Computed values

At the DFT (PBEsol) level, tetragonal GaAl4P2As3 [I-4m2] (remark: doubtful) shows a m_e* of 0.32 m_e.
According to PET-OMAD-S (machine-learned potential), monoclinic InAlP2 [C2/m] has a V/N of 18.1 Å3/atom.
At the mBEEF level, tetragonal HfSnS4 [I-4] shows a ΔH_f of -0.91 eV atom⁻¹.
At the rMGGAC level, tetragonal CaBiO2I [I4mm] shows a calculated energy gap of 2.85 eV.